{"compound": "Sb2O5", "space_group": "No. 14", "system": "under biaxial strain of -0.8% in the (100) plane", "method": "PBEsol", "remark": "doubtful: this method may have relaxed the cell to another structure than the given one", "electron effective mass [m_e]": 0.20}